We ran one-shot HSE06 on r2SCAN+rVV10 orbitals and geometries on a freestanding TiO2 thin film with (100) surfaces and 6 cation layers derived from the orthorhombic α-PbO2-type structure (Pbcn) (Miller indices referred to a 4.5 × 5.5 × 4.9 Å cell, 1 HF adsorbed per 27 Å² surface cell on each side) (remark: this method missed its lab check; sensitive to the arrangement of H; the k-mesh can miss a band edge) and found that its depth of the bulk valence band maximum below the average of the two surface vacuum levels is 8.98 eV.

When Sn on the Hf site next to Ta on the Hf site (Sn(Hf)–Ta(Hf)) in m-hafnia (total magnetic moment 0 μB for q = -1 and 1 μB for q = -2, metastable configuration at q = -1) is calculated with DFT-HSE06 (remark: such barriers missed their lab check, and real ones can be far lower), the classical electron capture barrier at charge -1 from the configuration coordinate diagram is 0.00 eV and the Marcus barrier for conduction-band electron capture by the -1 charge state is 0.00 eV.

When a Hf atom (in Cl3Hf; bonded to 3 Cl, and to 3 O of the surface) of reacted HfCl4 (split into Cl3Hf (on O and Y) and Cl (on Y)) on bixbyite Y2O3 exposing an adsorbate-free (111) plane (θ = 0.52 nm⁻²) is calculated with r2SCAN ΔSCF on r2SCAN+rVV10 geometries (remark: not checked against measurements; other products may be lower; less sure for a transition metal in a compound), the Hf 4f7/2 CLS relative to Hf coordinated to 4 Cl in an isolated HfCl4 molecule is -3.33 eV, the Hf 4f7/2 binding-energy shift excluding final-state relaxation, relative to Hf coordinated to 4 Cl in gaseous HfCl4 is -2.21 eV and the Hf 4f7/2 core-level shift minus its initial-state part, relative to Hf bonded to 4 Cl in gas-phase HfCl4 is -1.12 eV.

When an O atom (neighbours In at 2.07 Å (which has 5 O), In at 2.10 Å (6 O), In at 2.10 Å (5 O)) in amorphous In-Ga-Zn-O (In:Ga:Zn = 3:1:1) (pristine, quenched model 5, 1 eV broadening, energies calibrated against the measured ZnO peak) is calculated with r2SCAN with a full core hole (remark: such values missed their lab check; a learned potential made the glass), the O K-edge absorption onset at a cross section of 0.25 Mb is 531.15 eV, the normalized first moment of the O K-edge XAS spectrum over 528–548 eV is 538.41 eV, the energy of the 1st of 5 peaks in the oxygen K-edge X-ray absorption spectrum is 534.8 eV, the E_peak (O K-edge XAS, 2nd of 5 peaks) is 537.5 eV, the oxygen K-edge NEXAFS peak position (3rd peak out of 5) is 539.1 eV and the O K-edge XAS peak position (4th of 5 peaks) is 543.1 eV.

When [Sn(C2H6O7P2)(OH)(H2O)]⁻ dissolved in water (seesaw, singlet, ligand bound by 2 phosphoryl O, protonated at alcohol O and phosphoryl O ×2; ligand, in any protonation state: 1-hydroxyethane-1,1-diphosphonate) is calculated with B3LYP-D4/C-PCM with 12 explicit outer waters, the average Sn–O(phosphoryl) bond length is 2.280 Å, the average Sn–OH bond length is 2.146 Å, the average Sn–OH₂ bond length is 2.690 Å, the nHB donated to outer-shell waters is 3 and the number of H-bonds accepted by the solute from the outer waters is 9.

We ran transition-state theory on RPBE//r2SCAN+rVV10 on the etch step (*N)2(*NH)Si(OH) + H2O(g) → (*N)(*NH)Si(OH)2 + *NH (H2O breaking the Si-N back bond (to *N), with a neighbouring group of the surface as the proton's relay) on NH2/NH-terminated a-Si3N4 (4.3 NH2 nm⁻², 4.3 NH nm⁻²) (at the Si atom initially bonded to one O (1.64 Å) and three N (1.71, 1.79, 1.86 Å), 1.86 Å bond cleaved, 1.16 nm² surface cell) (remark: r2SCAN+rVV10 missed its lab check on barriers; a higher saddle may lie on the way; a lower path may exist; its edge-sharing tetrahedra may be unusually reactive; one patch of a glass that a learned potential made; one site of one small amorphous model; the surface is metastable, as it has a lower form) and found that its common logarithm of the rate in s⁻¹ per empty site for crossing the barrier from the gas at 1 Torr and 25 °C is -23.7, its common logarithm of the rate in s⁻¹ per empty site for crossing the barrier from the gas at 1 Torr and 250 °C is -13.0, its common logarithm of the rate in s⁻¹ per empty site for crossing the barrier from the gas at 1 Torr and 600 °C is -7.2, its log base 10 of the per-second reaction rate constant of the adsorbed species at 25 °C is -16.3 and its log base 10 of the per-second reaction rate constant of the adsorbed species at 250 °C is -4.4.

When a free-standing 1.02 nm diameter [10-10] nanowire of titanium (P6_3/mmc, hexagonal) (24-atom repeat unit) is calculated with PBEsol on rescaled r2SCAN geometries (remark: not checked against measurements), the E − E_bulk per atom at 0 K is 0.936 eV/atom and the effective surface energy γ_eff at 0 K (excess energy per nominal area) is 2.26 J m⁻².

When Zn0.67Mg0.33O, layered hexagonal, buckling suppressed by constraint, Al dopant on 4.17% and compensating V_cation on 2.08% of cation sites (unstressed, disorder represented by a single Zn29Mg16Al2O48 quasirandom cell) is calculated with DFT-PBEsol (remark: not checked against measurements), the energy above the wurtzite phase is 38.1 meV per formula unit.

We ran ωB97M-V/SMD//B3LYP-D4 on the aqueous cleavage of the Si-O bond of Si(OSiH3)3-OH (a cluster model of SiO2) by F⁻ with NH4⁺ (3 further explicit waters, etchant at 1 mol/L, its parts already together, associative path) (remark: this method missed its lab check) and found that its relative Gibbs energy of the intermediate adduct (25 °C, separated reactants taken as zero) is 24.6 kJ/mol, its Gibbs energy of the Si–O cleavage/H-transfer transition state TS2 at 25 °C relative to the reactants at infinite separation is 58.0 kJ/mol and its relative free energy of the product complex (PC) at 25 °C, with the sum of the isolated reactants set to zero is 42.3 kJ/mol.

When an extra germanium atom in CH2-bridged organosilicate glass (SiCOH) with a CH2 bridge fraction of 0.25 (q = 0 e, averaged over the simulation cells) is calculated with HSE06 on r2SCAN geometries (remark: not checked against measurements; the glass is a bond-switching model), the Em (10 Å, from lowest-energy site) is 2.61 eV.

When Ru36W24C40 in amorphous form (rapidly cooled from the liquid state) is calculated with r2SCAN on PBEsol geometries (remark: some light atoms bonded to each other; not fully relaxed; a learned potential made the glass), the DOS at EF is 0.47 states/(eV atom).

We ran PBE0-D3(BJ)/SMD//B3LYP-D4 on Si-H scission by F⁻ (aq., SiH(SiH3)2-H cluster for Si) (associative pathway, 6 additional explicit waters, etchant concentration 1 mol/L) (remark: this method missed its lab check) and found that its complexation free energy at 25 °C (reactant complex minus separated reactants) is 22.9 kJ/mol, its ΔG of TS1 for Si-F bond formation at 25 °C with respect to the separate reactants is 59.8 kJ/mol, its relative Gibbs energy of the intermediate adduct (25 °C, separated reactants taken as zero) is 54.9 kJ/mol, its Gibbs energy change from the separated reactants to transition state 2 (Si–H bond scission accompanied by hydrogen transfer) at 25 °C is 104.6 kJ/mol and its relative free energy of the product complex (PC) at 25 °C, with the sum of the isolated reactants set to zero is 3.2 kJ/mol.

When the F-43m AlP host with tellurium incorporated at 1.56% of the phosphorus lattice positions (3.8×10²⁰ cm⁻³) (periodically repeated neutral dopants, lattice constants fixed at the undoped r2SCAN values, no SOC) is calculated with LAK on r2SCAN geometries (remark: not checked against measurements), the n/ND is 1.

When the adjacent Nb_W–O_Se complex in free-standing monolayer 2H-WSe2 is calculated with DFT-HSE06 (remark: depends on the cell's size; the carrier is lower when delocalised; such values missed their lab check), the trap level Et − Ev (0/+) is -0.28 eV, the trap depth Ec − Et (0/+) is 2.35 eV and the vacuum-referenced (+1/0) charge transition level is -5.75 eV.

When an O atom (bonded to 1 Ga and 2 Zn at 1.87 to 1.96 Å) in a-Ga-Zn-O (cation ratio Ga:Zn = 1:2) (quenched sample no. 5, free of defects) is calculated with DFT-r2SCAN (remark: such values missed their lab check; a learned potential made the glass), the ¹⁷O QCC (C_Q) is 3.56 MHz and the EFG asymmetry parameter η is 0.08.

When W-on-Hf substitution near the interface between an amorphous HfO2 overlayer and a WSe2 monolayer (at a depth of 5.9 Å in amorphous HfO2 from interface 1, 7-fold coordinated by O) is calculated with HISS (remark: one site in one model; the same calculation in HSE06 missed its lab check), the thermodynamic charge transition level ε(+2/+1) relative to the valence band maximum of monolayer WSe2 is 0.04 eV and the thermodynamic charge transition level ε(+1/0) relative to the valence band maximum of monolayer WSe2 is 0.45 eV.

When randomly placed In atoms on Si sites in cobalt disilicide (Fm-3m, cubic) (concentration 4% on the silicon sublattice, 2.9 per 100 sites overall, frozen ions, orientationally averaged) is calculated with PBEsol + Kubo-Greenwood, the residual electrical resistivity is 10.5 uOhm cm and the ρ_res/c (c = defect concentration) is 3.6 μΩ cm per % of sites.

We ran r2SCAN ΔSCF on r2SCAN+rVV10 geometries on a C atom (in C6H18N3Ta; bonded to 3 H and N; one of 6 alike) of the adsorbed product of the step O-H* + O-Ta(NMe2)4* → (O)2Ta(NMe2)3* + HNMe2 (earlier: Ta(NMe2)5 binds at O-H and loses NMe2 as HNMe2) on hydroxylated hexagonal La2O3(0001), with 10.0 OH per nm² (coverage 0.83 per nm²) (remark: not checked against measurements; one of several forms of this termination; the surface is metastable, as it has a lower form; the product may have lower forms) and found that its initial-state part of the C 1s shift (relative to C bonded to 3 H and N in gaseous Ta(NMe2)5) is -0.79 eV.

When the first-formed intermediate of Si-Si bond scission in Si(SiH3)(OH)2-SiH3 (cluster model of silicon) by OH⁻ in aqueous solution (1 further explicit water, etchant at 1 mol/L, associative path; at this point: adduct) is calculated with ωB97M-V/SMD//B3LYP-D4, the Wiberg bond order (WBO) of the silicon–silicon bond to the leaving group is 0.84, the IAO charge on the central Si atom is 1.24 e and the leaving Si atom charge (IAO) is 0.22 e.

When Be on the Ga site next to Hf on the Ga site (Be(Ga)–Hf(Ga)) in monoclinic gallium(III) oxide (lowest-energy configuration for each charge state) is calculated with DFT-r2SCAN (remark: its two charges lie on unlike sites or axes; one charge would lose its carrier to a band; not checked against measurements), the trap level Et − Ev (0/+) is -0.08 eV, the pressure coefficient of ε(+1/0) − EV is -11 meV/GPa and the pressure derivative of the (+1/0) level depth below the conduction-band minimum is 56 meV/GPa.

When titanium-doped HfO2 in the polar Pca2_1 phase, Ti on 12.5% of cation sites (epitaxially strained to the (001) plane of the polar phase at -2% biaxial strain, in its own lowest-energy orientation, single Hf28Ti4O64 SQS) is calculated with r2SCAN+rVV10, the mean net Bader charge of Ti is 2.36 e, the mean net Bader charge of Hf is 2.73 e and the mean net Bader charge of O is -1.34 e.

When the reaction SiCH3* + H* → CH4* + Si* on Si-terminated HfSi(210) (axes b < c < a) is calculated with harmonic transition-state theory on r2SCAN+rVV10//rev-vdW-DF2 (remark: the same calculation in rev-vdW-DF2 missed its lab check on barriers; a lower path, on which other bonds change too, may exist), the base-10 logarithm of the per-site forward rate constant in s⁻¹ at 200 °C and unit coverages is -9.0, the base-10 logarithm of the per-site forward rate constant in s⁻¹ at 300 °C and unit coverages is -5.2, the base-10 logarithm of the per-site forward rate constant in s⁻¹ at 400 °C and unit coverages is -2.4 and the base-10 logarithm of the per-site reverse rate constant in s⁻¹ at 300 °C and unit coverages is -8.3.

When Hf on Al's site next to Si on Al's site in rhombohedral LaAlO3 (R-3c) (charge +2, atom: O with 1 Si at 1.78 Å, 1 Hf at 2.06 Å and 4 La at 2.60 to 2.97 Å, 1.8 Å from the defect) is calculated with HSE06 ΔSCF on r2SCAN geometries (remark: such values missed their lab check), the ΔBE(O 1s) vs. defect-free bulk is 1.00 eV.

We ran LAK on r2SCAN geometries on an O atom (bonded to 2 In and 2 Zn; 2.77 Å from the defect) at an O vacancy with one H 2.3 Å away (charge -1; as H on metal; the missing O was bonded to 1 In and 2 Zn; the metals nearest to the vacant site are Zn at 1.5 Å, Zn at 1.6 Å, In at 1.8 Å, In at 3.0 Å and In at 3.7 Å) in a-In-Zn-O (cation ratio In:Zn = 5:1) (remark: such values missed their lab check; a learned potential made the glass; it may ionize in a larger cell; metals trap two of the electrons, and in HSE06 such forms are almost never as stable as charge +1; the sign means little, as η is near 1) and found that its ¹⁷O QCC (C_Q) is -2.53 MHz.